Simulation summary

amorphous In-Ga-Zn oxide (In:Ga:Zn = 3:1:2), O atom (neighbours Zn at 1.89 Å (which has 4 O), In at 2.06 Å (6 O), In at 2.11 Å (5 O)), defect-free, quenched sample 1, 1 eV broadening, energy scale calibrated to ZnO's measured peak by LAK with a full core hole on r2SCAN geometries (remark: not checked against measurements; a learned potential made the glass) → maximum cross-section σ_max of the 1st of 2 O K-edge absorption peaks 0.71 Mb, O K-edge XAS intensity at the top of peak 2 of 2 (as a cross section) 0.90 Mb
low-density amorphous InGaZnO4 (5.24 g/cm³), O atom (neighbours Ga at 1.96 Å (which has 5 O), Zn at 2.00 Å (4 O), In at 2.03 Å (5 O)), sample 2, generated by quenching, no defect introduced, smeared by 1 eV, energy axis anchored to the peak position measured for ZnO by r2SCAN with half a core hole (remark: not checked against measurements; a learned potential made the glass) → maximum cross-section σ_max of the 1st of 3 O K-edge absorption peaks 0.71 Mb, O K-edge XAS intensity at the top of peak 2 of 3 (as a cross section) 0.99 Mb, O K-edge XANES peak cross-section (peak 3 of 3) 0.92 Mb
amorphous In-Zn oxide (In:Zn = 1:1), O atom (neighbours Zn at 2.01 Å (which has 4 O), In at 2.12 Å (5 O), In at 2.24 Å (5 O)), defect-free, quenched sample 1, 1 eV broadening, energy scale calibrated to ZnO's measured peak by r2SCAN with half a core hole (remark: not checked against measurements; a learned potential made the glass) → maximum cross-section σ_max of the 1st of 2 O K-edge absorption peaks 1.16 Mb, O K-edge XAS intensity at the top of peak 2 of 2 (as a cross section) 0.72 Mb
amorphous multicomponent oxide with In, Ga and Zn cations in a mole ratio of 4:1:1, O atom (neighbours In at 2.09 Å (which has 4 O), Zn at 2.22 Å (5 O), In at 2.22 Å (5 O), In at 2.28 Å (6 O)), sample 4, generated by quenching, no defect introduced, smeared by 1 eV, energy axis anchored to the peak position measured for ZnO by r2SCAN with half a core hole (remark: not checked against measurements; a learned potential made the glass) → maximum cross-section σ_max of the 1st of 4 O K-edge absorption peaks 1.22 Mb, O K-edge XAS intensity at the top of peak 2 of 4 (as a cross section) 1.20 Mb, O K-edge XANES peak cross-section (peak 3 of 4) 0.78 Mb, O K-edge XAS peak cross-section (peak 4 of 4) 0.37 Mb
amorphous multicomponent oxide with In, Ga and Zn cations in a mole ratio of 1:1:2, O atom (neighbours Ga at 1.88 Å (which has 4 O), In at 2.06 Å (5 O), In at 2.19 Å (6 O)), sample 2, generated by quenching, no defect introduced, smeared by 1 eV, energy axis anchored to the peak position measured for ZnO by LAK with a full core hole on r2SCAN geometries (remark: not checked against measurements; a learned potential made the glass) → maximum cross-section σ_max of the 1st of 2 O K-edge absorption peaks 1.14 Mb, O K-edge XAS intensity at the top of peak 2 of 2 (as a cross section) 0.78 Mb
amorphous multicomponent oxide with In, Ga and Zn cations in a mole ratio of 4:2:3, O atom (neighbours Ga at 1.89 Å (which has 4 O), Zn at 1.98 Å (4 O), Zn at 2.01 Å (4 O), Zn at 2.03 Å (5 O)), sample 2, generated by quenching, no defect introduced, smeared by 1 eV, energy axis anchored to the peak position measured for ZnO by r2SCAN with half a core hole (remark: not checked against measurements; a learned potential made the glass) → maximum cross-section σ_max of the 1st of 3 O K-edge absorption peaks 1.11 Mb, O K-edge XAS intensity at the top of peak 2 of 3 (as a cross section) 0.95 Mb, O K-edge XANES peak cross-section (peak 3 of 3) 0.33 Mb
amorphous In-Ga-Zn oxide (In:Ga:Zn = 1:2:1), O atom (neighbours Ga at 1.82 Å (which has 4 O), Zn at 1.92 Å (4 O), Zn at 1.93 Å (4 O)), defect-free, quenched sample 2, rearranged to a lower form, 1 eV broadening, energy scale calibrated to ZnO's measured peak by LAK with a full core hole on r2SCAN geometries (remark: not checked against measurements; a learned potential made the glass) → maximum cross-section σ_max of the 1st of 4 O K-edge absorption peaks 1.10 Mb, O K-edge XAS intensity at the top of peak 2 of 4 (as a cross section) 0.79 Mb, O K-edge XANES peak cross-section (peak 3 of 4) 0.45 Mb, O K-edge XAS peak cross-section (peak 4 of 4) 0.49 Mb
amorphous multicomponent oxide with In, Ga and Zn cations in a mole ratio of 1:3:6, mean spectrum of 8 random O atoms, sample 4, generated by quenching, no defect introduced, smeared by 1 eV, energy axis anchored to the peak position measured for ZnO by r2SCAN with half a core hole (remark: not checked against measurements; a learned potential made the glass) → O K-edge XAS cross section at the maximum of the sole peak 1.07 Mb
amorphous In2O3, O atom (neighbours In at 2.07 Å (which has 5 O), In at 2.08 Å (6 O), In at 2.09 Å (5 O)), defect-free, quenched sample 2, 1 eV broadening, energy scale calibrated to ZnO's measured peak by LAK with a full core hole on r2SCAN geometries (remark: not checked against measurements; a learned potential made the glass) → maximum cross-section σ_max of the 1st of 2 O K-edge absorption peaks 0.94 Mb, O K-edge XAS intensity at the top of peak 2 of 2 (as a cross section) 0.80 Mb
a-InZnO (In:Zn = 1:3), O atom (neighbours In at 2.08 Å (which has 5 O), Zn at 2.12 Å (5 O), Zn at 2.15 Å (4 O), In at 2.21 Å (5 O); 2.87 Å from the defect) at an O vacancy (charge +2; the missing O was bonded to 2 In and 2 Zn; nearest metals In at 1.6 Å, Zn at 2.8 Å, In at 2.8 Å, Zn at 3.2 Å and Zn at 3.2 Å), smeared by 1 eV, energy axis anchored to the peak position measured for ZnO by LAK with a full core hole on r2SCAN geometries (remark: not checked against measurements; a learned potential made the glass; includes a lasting rearrangement of the glass) → maximum cross-section σ_max of the 1st of 3 O K-edge absorption peaks 0.79 Mb, O K-edge XAS intensity at the top of peak 2 of 3 (as a cross section) 0.85 Mb, O K-edge XANES peak cross-section (peak 3 of 3) 0.76 Mb
a-InGaO (In:Ga = 1:1), O atom (neighbours Ga at 1.88 Å (which has 5 O), Ga at 2.02 Å (5 O), In at 2.20 Å (6 O), In at 2.23 Å (5 O)), sample 2, generated by quenching, no defect introduced, smeared by 1 eV, energy axis anchored to the peak position measured for ZnO by r2SCAN with half a core hole (remark: not checked against measurements; a learned potential made the glass) → maximum cross-section σ_max of the 1st of 3 O K-edge absorption peaks 0.98 Mb, O K-edge XAS intensity at the top of peak 2 of 3 (as a cross section) 1.17 Mb, O K-edge XANES peak cross-section (peak 3 of 3) 1.12 Mb
amorphous In-Ga-Zn oxide (In:Ga:Zn = 2:1:2), O atom (neighbours In at 2.07 Å (which has 5 O), Zn at 2.08 Å (4 O), In at 2.11 Å (6 O), In at 2.18 Å (6 O)), defect-free, quenched sample 4, 1 eV broadening, energy scale calibrated to ZnO's measured peak by LAK with a full core hole on r2SCAN geometries (remark: not checked against measurements; a learned potential made the glass) → maximum cross-section σ_max of the 1st of 2 O K-edge absorption peaks 0.96 Mb, O K-edge XAS intensity at the top of peak 2 of 2 (as a cross section) 0.89 Mb
amorphous In-Ga-Zn oxide (In:Ga:Zn = 5:1:6), O atom (neighbours In at 2.02 Å (which has 5 O), In at 2.19 Å (6 O), In at 2.20 Å (7 O); 2.93 Å from the defect) at an O vacancy (charge +2; the missing O was bonded to 1 In and 3 Zn; nearest metals Zn at 1.8 Å, Zn at 2.4 Å, Zn at 2.5 Å, Zn at 2.9 Å and In at 3.2 Å), 1 eV broadening, energy scale calibrated to ZnO's measured peak by r2SCAN with a full core hole (remark: not checked against measurements; a learned potential made the glass) → maximum cross-section σ_max of the 1st of 3 O K-edge absorption peaks 0.80 Mb, O K-edge XAS intensity at the top of peak 2 of 3 (as a cross section) 0.71 Mb, O K-edge XANES peak cross-section (peak 3 of 3) 0.46 Mb
amorphous Ga2O3, O atom (neighbours Ga at 1.85 Å (which has 4 O), Ga at 1.87 Å (5 O), Ga at 1.90 Å (5 O)), defect-free, quenched sample 4, 1 eV broadening, energy scale calibrated to ZnO's measured peak by r2SCAN with half a core hole (remark: not checked against measurements; a learned potential made the glass) → maximum cross-section σ_max of the 1st of 2 O K-edge absorption peaks 1.16 Mb, O K-edge XAS intensity at the top of peak 2 of 2 (as a cross section) 0.92 Mb
amorphous multicomponent oxide with In, Ga and Zn cations in a mole ratio of 1:1:4, O atom (neighbours Zn at 1.93 Å (which has 4 O), Zn at 1.96 Å (4 O), Zn at 1.97 Å (4 O), Zn at 2.03 Å (4 O)), defect-free cell from quench 4, reconstructed into a lower-energy geometry, 1 eV spectral smearing, energy scale anchored to the experimental peak of ZnO by r2SCAN with half a core hole (remark: not checked against measurements; a learned potential made the glass) → O K-edge XAS cross section at the maximum of the sole peak 1.49 Mb
a-InGaO (In:Ga = 3:1), mean spectrum of 8 random O atoms, sample 2, generated by quenching, no defect introduced, smeared by 1 eV, energy axis anchored to the peak position measured for ZnO by r2SCAN with a full core hole (remark: not checked against measurements; a learned potential made the glass) → maximum cross-section σ_max of the 1st of 2 O K-edge absorption peaks 0.96 Mb, O K-edge XAS intensity at the top of peak 2 of 2 (as a cross section) 0.74 Mb
amorphous multicomponent oxide with In, Ga and Zn cations in a mole ratio of 5:1:3, O atom (of a hydroxyl; neighbours In at 2.18 Å (which has 6 O), In at 2.20 Å (5 O), Zn at 2.33 Å (5 O); H at 0.983 Å; 0.98 Å from the defect) at interstitial H (charge +1; as a hydroxyl; nearest metals In at 2.5 Å, In at 2.7 Å, Zn at 2.8 Å, In at 2.9 Å and In at 3.0 Å), smeared by 1 eV, energy axis anchored to the peak position measured for ZnO by LAK with a full core hole on r2SCAN geometries (remark: not checked against measurements; a learned potential made the glass) → maximum cross-section σ_max of the 1st of 2 O K-edge absorption peaks 1.13 Mb, O K-edge XAS intensity at the top of peak 2 of 2 (as a cross section) 0.90 Mb
amorphous multicomponent oxide with In, Ga and Zn cations in a mole ratio of 3:1:1, O atom (neighbours Ga at 1.83 Å (which has 4 O), Zn at 1.86 Å (4 O), In at 2.04 Å (5 O); 3.11 Å from the defect) at an O vacancy (charge 0; the missing O was bonded to 1 In and 3 Zn; nearest metals In at 1.2 Å, Zn at 2.0 Å, Zn at 2.4 Å, Zn at 2.8 Å and Zn at 3.3 Å), smeared by 1 eV, energy axis anchored to the peak position measured for ZnO by r2SCAN with half a core hole (remark: not checked against measurements; a learned potential made the glass) → O K-edge XAS cross section at the maximum of the sole peak 1.28 Mb
amorphous multicomponent oxide with In, Ga and Zn cations in a mole ratio of 10:1:1, O atom (neighbours In at 2.08 Å (which has 5 O), In at 2.11 Å (6 O), In at 2.16 Å (6 O)), sample 2, generated by quenching, no defect introduced, smeared by 1 eV, energy axis anchored to the peak position measured for ZnO by r2SCAN with half a core hole (remark: not checked against measurements; a learned potential made the glass) → maximum cross-section σ_max of the 1st of 2 O K-edge absorption peaks 0.99 Mb, O K-edge XAS intensity at the top of peak 2 of 2 (as a cross section) 1.01 Mb
amorphous In-Ga-Zn oxide (In:Ga:Zn = 2:2:1), O atom (of a hydroxyl; neighbours In at 2.17 Å (which has 6 O), In at 2.24 Å (6 O), In at 2.28 Å (6 O); H at 0.988 Å; 0.99 Å from the defect) at interstitial H (charge +1; as a hydroxyl; nearest metals In at 2.3 Å, Ga at 2.6 Å, In at 2.6 Å, In at 2.7 Å and Ga at 2.9 Å), 1 eV broadening, energy scale calibrated to ZnO's measured peak by LAK with a full core hole on r2SCAN geometries (remark: not checked against measurements; a learned potential made the glass) → maximum cross-section σ_max of the 1st of 2 O K-edge absorption peaks 1.01 Mb, O K-edge XAS intensity at the top of peak 2 of 2 (as a cross section) 1.33 Mb